First-principles data

near-interface trivalent silicon (two Si back bonds, one O back bond), Al2O3 on Si(001) (0.6 Å into the Si from interface 2, the lower (001) face of Si against Al2O3, total charge 0, reaction: Si• + HCl → Si-Cl + H) was studied in LC-ωPBE (remark: one path at one site in one model; the released atom ends up bonded, not free; an end point may not be fully relaxed; not checked against measurements), where its initial-state energy relative to the isolated neutral dangling bond and gas-phase HCl equals 1.01 eV and its E_FS relative to neutral DB + HCl(g) equals -0.37 eV.